First-principles data

We ran ωB97M-V//ωB97X-D3(BJ) on the RuF₄ + F⁻ channel of DEA to gaseous RuF₅ (remark: not checked against measurements) and found that its thermodynamic energy threshold E_thr at 0 K is -0.85 eV. We ran LAK on r²SCAN geometries on an In atom (bonded to 6 O; to 5 O without the defect; 3.10 Å from the defect) at interstitial H (charge -1; as H on metal; nearest metals In at 1.7 Å, In at 2.0 Å, In at 3.0 Å, In at 3.1 Å and In at 3.1 Å) in amorphous In2O3 (remark: such values missed their lab check, which had only other elements; a learned potential made the glass; usually not the lowest form at this charge; includes a lasting rearrangement of the glass) and found that its ¹¹⁵In quadrupolar coupling constant C_Q is 345 MHz. When the Hᵢ-B_Si complex in 4H-silicon carbide (4H polytype, charge -1, spin 1/2, on the hexagonal site of Si, about C3v symmetry, nucleus: H with 1 C at 1.09 Å, part of the defect, 1.71 Å from the atom with the most spin) is calculated with HSE, the ¹H principal hyperfine coupling constant (smallest in magnitude) is 7.72 MHz, the ¹H hyperfine parameter A2 (principal values ordered by magnitude) is -24.4 MHz and the ¹H principal hyperfine coupling constant (largest in magnitude) is -24.4 MHz. When the reaction Si-CH3 + HBr → Si-Br + CH4 of one molecule with one Si-CH3 bond in OSG (SiCOH) with two methyl groups per three Si atoms (modeled as Si₂₇C₁₈O₄₅H₅₄) (at one 1.83 Å bond picked for a low transition state, with the attacked Si bonded to 3 O and 1 C, and the leaving C to 3 H and 1 Si at angles of 110°, 110° and 113° to the bond, before the molecule comes) is calculated with r²SCAN+rVV10 (remark: the glass is a bond-switching model), the QTAIM charge of the attacked Si center is 3.16 e and the AIM charge on the departing carbon atom is -0.77 e. When Mo(OH) adsorbed on Mo/Si-terminated tetragonal MoSi2(110) is calculated with RPBE//rev-vdW-DF2 (remark: the same calculation in rev-vdW-DF2 missed its lab check), the E_form (ref. Mo(s), H₂O(g), H₂(g)) is 0.50 eV. When gaseous Se(NH2) (name: amidoselenium) is calculated with ωB97M-V//ωB97X-D3(BJ), the proportion of Se 4p character in the extra electron's orbital in the optimised anion structure is 87 %, the proportion of N 2p character in the extra electron's orbital in the optimised anion structure is 10 % and the root-mean-square radius of the excess electron's orbital at the optimized anion geometry is 1.6 Å. When the isolated neutral Cs–Os diatomic system (lowest electronic state found, head-on collision, vs. center-of-mass energy) is calculated with scalar-relativistic MP2 (remark: not checked against measurements), the distance of closest approach r0 at E = 1000 eV is 0.767 Å and the distance of closest approach r0 at E = 3000 eV is 0.564 Å. We ran HSE06-D3(BJ)//r²SCAN+rVV10 on the reaction C2H4(g) → C2H4* (addition to dangling bonds; one C atom bonds to each site) at the two atoms of the upper terrace's last dimer (bare Si and bare Si) on clean Si(001)-(2×1) with rebonded SB steps (surface cell area 4.73 nm²) (remark: not checked against measurements; the steps were kept buckled, though a level form with spins is lower in some methods) and found that its E_ads before reaction (negative = bound) is -0.70 eV and its E_rxn (product vs. separated reactants) is -2.36 eV. When the reactant complex of the gas-phase reaction CH3C(O)OH + SiF(OSiH3)3 → HF + Si(OSiH3)3(OC(O)(CH3)) (singlet; second reactant: a molecular model of a fluoride; surface modeled: silica) is calculated with PW6B95-D3(BJ)//ωB97X-D3(BJ) (remark: not checked against measurements), the enthalpy relative to the separated reactants at 298 K is -37.6 kJ mol⁻¹. We ran GGA-PBEsol on Yb-substituted m-phase HfO₂ (P21/c) with an Yb cation fraction of 12.5% and a compensating O-vacancy fraction of 3.12% (zero pressure, one Hf₂₈Yb₄O₆₂ SQS) and found that its direction-averaged clamped-strain static permittivity is 17.4, its lowest principal static dielectric constant at constant strain is 14.8, its intermediate principal static dielectric constant at constant strain is 17.8 and its largest principal static εr at constant strain is 19.5. We ran r²SCAN-D4/SMD//B3LYP-D4 with no outer waters on the aqueous conversion of [CrF3(H2O)]⁻ (square planar, quintet) to [CrF3(H2O)2]⁻ (square pyramidal, quintet) (balanced by liquid water) (remark: not checked against measurements) and found that its ΔG°(25 °C) is 7.0 kJ mol⁻¹. When the H_P defect in InP (indium phosphide) is calculated with HSE, the d_min(H–In), q = +2 is 2.08 Å, the off-center displacement of H (charge state +2) is 0.88 Å, the d_min(H–In), q = 0 is 1.95 Å and the off-center displacement of H (charge state 0) is 1.36 Å. When the bond scission of adsorbed CHC that gives C2* and H* on iridium (111) is calculated with optB88-vdW//rev-vdW-DF2 (remark: not checked against measurements), the energy change of the surface reaction, each species adsorbed on its own is 0.75 eV. We ran HSE on polar orthorhombic (Pca2_1) Hf₀.₅Zr₀.₅O₂, Gd on 6.25% of cation sites, Ga on 6.25% of cation sites, compensating O vacancies on 3.12% of O sites (zero pressure, one Hf₁₄Zr₁₄Gd₂Ga₂O₆₂ SQS) (remark: not checked against measurements) and found that its lattice parameter a is 5.253 Å, its lattice constant b is 5.073 Å and its c-axis length is 5.088 Å. When the reaction AsH3(g) → AsH2* + H* (dissociative adsorption; AsH2 goes to the Si atom and H to the P atom) at the two atoms of one dimer (bare Si and bare P) on clean Si(001)-(2×1) (surface cell area 2.36 nm²) is calculated with transition-state theory on rev-vdW-DF2//r²SCAN+rVV10 (remark: r2SCAN+rVV10 missed its lab check on barriers), the log10(rate/s⁻¹) per free site from the gas at 1 Torr, 400 °C is 2.1, the log10(rate/s⁻¹) per free site from the gas at 1 Torr, 600 °C is 2.3, the log10(rate/s⁻¹) per free site from the gas at 1 Torr, 800 °C is 2.5 and the log10(rate/s⁻¹) per free site from the gas at 1 Torr, 1000 °C is 2.7. When CH₂OH* dissociation to HCHO* + H* on the CoSi(100) surface exposing both Co and Si is calculated with RPBE//rev-vdW-DF2, the barrier height from the adsorbed reactant to the transition state is 0.74 eV. We ran harmonic transition-state theory on optB88-vdW//rev-vdW-DF2 on the bond scission of adsorbed CH₃NH that gives CH₃N* and H* on ruthenium (10-11) (remark: the same calculation in rev-vdW-DF2 missed its lab check on barriers) and found that its log10(kf/s⁻¹) at 200 °C is 7.0, its log10(kf/s⁻¹) at 300 °C is 8.1, its log10(kf/s⁻¹) at 400 °C is 9.0 and its common logarithm of the rate constant of the back reaction in s⁻¹ per site, at 300 °C and unit coverages is 0.7. When t-phase HfO₂ (P42/nmc) with 12.5% Al (cation-site basis) and 3.12% compensating O vacancies (O-site basis) (+2% biaxial strain relative to the polar phase's (111) plane, lowest-energy orientation for this phase, one Hf₂₈Al₄O₆₂ SQS cell) is calculated with GGA-PBEsol (remark: not checked against measurements; the tetragonal cell is distorted, and is tetragonal only on average), the average high-frequency dielectric constant ε∞ is 4.80. When the reaction Ga(CH3)3(g) → Ga(CH3)2* + CH3* (dissociative adsorption; Ga(CH3)2 goes to the N atom and CH3 to the Ga atom) at two bonded surface atoms (bare Ga and bare N) on clean GaN(10-10), strained by −3.0% in its plane (1.24 nm² cell) is calculated with HSE06-D3(BJ)//r²SCAN+rVV10 (remark: not checked against measurements), the E_ads before reaction (negative = bound) is -1.98 eV and the E_rxn (product vs. separated reactants) is -2.84 eV. When a Cl atom (bonded to P, and to Ru of the surface) of intact adsorbed PCl3 on bare RuAl(110) (coverage 1.00 per nm²) is calculated with r²SCAN+rVV10 (remark: at best metastable, as a reacted form is lower), the d(Cl–P) is 2.25 Å, the chlorine–ruthenium bond distance to the surface is 2.46 Å and the Δz above the uppermost heavy atom of the adsorbate-free surface is 2.5 Å. We ran G0W0 from r²SCAN + r²SCAN relaxation energies on Se on Ge's site in zinc-blende GeSi (F-43m) (remark: not converged with the cell's size; not checked against measurements) and found that its (2+/1+) double donor level above the valence band is 0.46 eV and its (1+/0) donor level above the valence band is 0.90 eV. We ran r²SCAN-D4/SMD//B3LYP-D4 with no outer waters on the ligand exchange [Cu(H₂O)₆]²⁺ + C₄H₅NO₄²⁻ ⇄ [Cu(C₄H₅NO₄)(H₂O)₃]⁰ + 3 H₂O in aqueous medium (ligand, in any protonation state: iminodiacetate) (remark: the same calculation in ωB97M-V/SMD missed its lab check; the method's mean absolute error on like measurements is 8.8 log units) and found that its binding constant expressed as log10 K at 25 °C is 28.9. We ran detailed balance with unit sticking on rev-vdW-DF2 on SiCl₂F₂ on Si-terminated MnP-type RhSi(011), axes b < a < c (remark: this method missed its lab check on binding energies) and found that its log10 of the rate constant for desorption in s⁻¹ at 200 °C is 12.7, its log10 of the rate constant for desorption in s⁻¹ at 300 °C is 13.1 and its log10 of the rate constant for desorption in s⁻¹ at 400 °C is 13.5. We ran transition-state theory with Eckart tunneling on ωB97M-V//ωB97X-D3(BJ) on the gas-phase protolysis Si(CH3)3(N(CH3)2) + N2H4 → Si(CH3)2(N(CH3)2)(NHNH2) + CH4 (remark: this method missed its lab check on rates) and found that its log10 per-collision reaction probability (HPL, 100 °C) is -32.7, its log10 per-collision reaction probability (HPL, 200 °C) is -27.1, its log10 per-collision reaction probability (HPL, 300 °C) is -23.4 and its log10 per-collision reaction probability (HPL, 400 °C) is -20.8. When Co(C₂H₄)Cl* dissociation into CoCl* and C₂H₄* on the Al/Co-terminated CoAl(110) surface is calculated with harmonic transition-state theory on optB88-vdW//rev-vdW-DF2 (remark: the same calculation in rev-vdW-DF2 missed its lab check on barriers), the log10(kf/s⁻¹) at 200 °C is 9.4, the log10(kf/s⁻¹) at 300 °C is 10.2 and the log10(kf/s⁻¹) at 400 °C is 10.8. When the gas-phase reaction e + SiH₂(OH₂) → SiH(OH₂) + H⁺ + 2e is calculated with ωB97M-V//ωB97X-D3(BJ) (remark: not checked against measurements), the thermodynamic energy threshold E_thr at 0 K is 16.79 eV. When the reaction H(surface) + 1/2 I2(g) → I(surface) + 1/2 H2(g) on Ge(111), with one H on each top Ge atom, after replacing 4.8 H per nm² by I (1.25 nm² cell) is calculated with r²SCAN+rVV10 (remark: this method missed its lab check on metals), the mean reaction energy between zero coverage and this coverage is -0.99 eV. When an O atom (bonded to 1 Ga and 2 Zn; 2.76 Å from the defect) at an O vacancy holding one H (charge -1; as H on metal; the missing O was bonded to 2 Ga and 2 Zn; nearest metals Ga at 1.5 Å, Ga at 1.6 Å, Zn at 1.9 Å, Zn at 2.4 Å and Zn at 2.9 Å) in a-GaZnO (Ga:Zn = 1:1) is calculated with r²SCAN (remark: such values missed their lab check; a learned potential made the glass; metals trap two of the electrons, and in HSE06 such forms are almost never as stable as charge +1), the ¹⁷O C_Q is 5.50 MHz and the EFG asymmetry parameter η is 0.21. When an isolated [10-10] wire in vacuum, 1.16 nm in diameter, of Os (osmium) (#194) (periodic cell of 36 atoms, current parallel to the wire, at 300 K) is calculated with PBEsol on rescaled r²SCAN geometries (remark: not checked against measurements; functionals differ widely on its moments), the ballistic conductance is 9.45 G₀, the ballistic conductance per unit area is 0.692 ×10¹⁵ S/m², the specific ballistic conductance (G/A) divided by its bulk value is 0.609 and the σ/σ_bulk in the constant relaxation time approximation with τ = τ_bulk is 0.164. We ran r²SCAN + SOC + Boltzmann transport with a constant mean free path on AlIr₅Mg₂B₂ (#127) (after r2SCAN structural relaxation) (remark: not checked against measurements) and found that its relative resistivity change in a transverse magnetic field (orbital effect, averaged over three axes, B times mean free path of 100 T nm) is 5.4 %, its relative resistivity change in a transverse magnetic field (orbital effect, averaged over three axes, B times mean free path of 1000 T nm) is 130 %, its longitudinal orbital magnetoresistance Δρ/ρ at Bℓ = 100 T nm, averaged over three axes is 2.0 % and its longitudinal orbital magnetoresistance Δρ/ρ at Bℓ = 1000 T nm, averaged over three axes is 42 %. We ran r²SCAN+rVV10 on the short-circuited Rh/KNbO₃/Rh heterostructure (tetragonal P4mm film, all layers (001)-oriented) (17 cation planes thick, ending in KO, fcc Rh strained to fit the film, abrupt single-domain model, at the interface that the polarization points away from) (remark: not checked against measurements) and found that its N_contacts/A for O(film)–Rh(electrode) is 6.3 per nm², its min. contact length (film O to electrode Rh) is 1.96 Å, its mean contact distance d(O_film–Rh_electrode) is 1.96 Å, its N_contacts/A for K(film)–Rh(electrode) is 31.7 per nm², its min. contact length (film K to electrode Rh) is 2.67 Å and its mean contact distance d(K_film–Rh_electrode) is 3.47 Å. We ran r²SCAN on an O atom (neighbours Ga at 1.88 Å (which has 5 O), In at 2.13 Å (4 O), In at 2.15 Å (7 O); 3.18 Å from the defect) at interstitial H (charge -1; as H on metal; nearest metals In at 1.8 Å, In at 2.0 Å, Ga at 3.3 Å, Ga at 3.4 Å and Ga at 3.5 Å) in a-InGaO (In:Ga = 3:1) (remark: not checked against measurements; a learned potential made the glass; usually not the lowest form at this charge; includes a lasting rearrangement of the glass; without the cell's charged background, about 0.2 eV higher per unit of positive charge; with the core hole its sign may differ) and found that its initial-state ΔBE(O 1s) vs. the O mean in the defect-free film is -0.53 eV and its ΔEB(O 1s, initial state) with respect to the same site in the defect-free cell is -0.49 eV.